Simulation summary

YSc$_{3}$(BO$_{3}$)$_{4}$ (No. 155)
functional: r2SCAN meta-GGA
remark: signs depend on the cell's orientation
piezoelectric coefficient e11: 0.61 C m⁻²
piezoelectric coefficient e14: -0.32 C m⁻²

Cu$_{2}$BeGeS$_{4}$ (No. 121)
functional: r2SCAN meta-GGA
remark: signs depend on the cell's orientation
piezoelectric coefficient e14: -0.07 C m⁻²
piezoelectric coefficient e36: -0.05 C m⁻²

ordered Mg$_{0.25}$Zn$_{0.75}$S (No. 215)
functional: r2SCAN meta-GGA
remark: signs depend on the cell's orientation
piezoelectric coefficient e14: 0.18 C m⁻²

Sc$_{3}$AlO$_{6}$ (No. 36)
functional: r2SCAN meta-GGA
remark: signs depend on the cell's orientation
piezoelectric coefficient e15: 0.44 C m⁻²
piezoelectric coefficient e24: 0.51 C m⁻²
piezoelectric coefficient e31: -0.12 C m⁻²
piezoelectric coefficient e32: -0.33 C m⁻²
piezoelectric coefficient e33: 0.59 C m⁻²

Ca$_{4}$As$_{2}$S (No. 122)
functional: r2SCAN meta-GGA
remark: signs depend on the cell's orientation
piezoelectric coefficient e14: 0.19 C m⁻²
piezoelectric coefficient e36: 0.61 C m⁻²

Mg2ZnO3 (Cmc21)
functional: r2SCAN meta-GGA
remark: signs depend on the cell's orientation
piezoelectric coefficient e15: -0.43 C m⁻²
piezoelectric coefficient e24: -0.44 C m⁻²
piezoelectric coefficient e31: -0.64 C m⁻²
piezoelectric coefficient e32: -0.65 C m⁻²
piezoelectric coefficient e33: 1.53 C m⁻²

BaCoRhO$_{6}$ (No. 1)
functional: r2SCAN+U and HSE06
remark: signs depend on the cell's orientation
piezoelectric coefficient e21: 0.10 C m⁻²
piezoelectric coefficient e22: -0.19 C m⁻²
piezoelectric coefficient e23: -0.02 C m⁻²
piezoelectric coefficient e24: -0.01 C m⁻²
piezoelectric coefficient e25: 0.20 C m⁻²
piezoelectric coefficient e26: 0.03 C m⁻²

LuCuS$_{2}$ (No. 156)
functional: r2SCAN meta-GGA
remark: signs depend on the cell's orientation
piezoelectric coefficient e15: -0.23 C m⁻²
piezoelectric coefficient e22: 0.30 C m⁻²
piezoelectric coefficient e31: -0.10 C m⁻²
piezoelectric coefficient e33: -0.10 C m⁻²

ScAlV$_{2}$O$_{6}$ (No. 1)
functional: r2SCAN+U and HSE06
remark: signs depend on the cell's orientation
piezoelectric coefficient e21: -0.34 C m⁻²
piezoelectric coefficient e22: -0.22 C m⁻²
piezoelectric coefficient e23: -0.08 C m⁻²
piezoelectric coefficient e24: 0.82 C m⁻²
piezoelectric coefficient e25: 0.00 C m⁻²
piezoelectric coefficient e26: -0.58 C m⁻²

SrTiGe$_{2}$O$_{7}$ (No. 5)
functional: r2SCAN meta-GGA
remark: signs depend on the cell's orientation
piezoelectric coefficient e34: -0.68 C m⁻²
piezoelectric coefficient e36: -0.15 C m⁻²

SrCu$_{2}$GeSe$_{4}$ (No. 40)
functional: r2SCAN meta-GGA
remark: signs depend on the cell's orientation
piezoelectric coefficient e15: 0.07 C m⁻²
piezoelectric coefficient e24: -0.03 C m⁻²
piezoelectric coefficient e31: 0.23 C m⁻²
piezoelectric coefficient e32: -0.26 C m⁻²
piezoelectric coefficient e33: -0.04 C m⁻²

ZnSe (R3m)
functional: r2SCAN meta-GGA
remark: signs depend on the cell's orientation
piezoelectric coefficient e15: -0.02 C m⁻²
piezoelectric coefficient e22: 0.00 C m⁻²
piezoelectric coefficient e31: -0.02 C m⁻²
piezoelectric coefficient e33: 0.01 C m⁻²

NbCoGe (No. 216)
functional: r2SCAN meta-GGA
remark: signs depend on the cell's orientation
piezoelectric coefficient e14: -0.54 C m⁻²

CoSi$_{3}$P$_{3}$ (No. 4)
functional: r2SCAN meta-GGA
remark: signs depend on the cell's orientation
piezoelectric coefficient e34: -0.03 C m⁻²
piezoelectric coefficient e36: -0.05 C m⁻²

Sr$_{2}$SiSe$_{4}$ (No. 40)
functional: r2SCAN+rVV10 and r2SCAN
remark: signs depend on the cell's orientation
piezoelectric coefficient e15: -0.57 C m⁻²
piezoelectric coefficient e24: 0.20 C m⁻²
piezoelectric coefficient e31: -0.38 C m⁻²
piezoelectric coefficient e32: 0.06 C m⁻²
piezoelectric coefficient e33: 0.38 C m⁻²

CeB4O6(OH)2Cl (Cc)
functional: r2SCAN+U and HSE06
remark: signs depend on the cell's orientation
piezoelectric coefficient e11: 0.10 C m⁻²
piezoelectric coefficient e12: -0.06 C m⁻²
piezoelectric coefficient e13: -0.18 C m⁻²
piezoelectric coefficient e15: 0.10 C m⁻²
piezoelectric coefficient e24: 0.01 C m⁻²
piezoelectric coefficient e26: 0.00 C m⁻²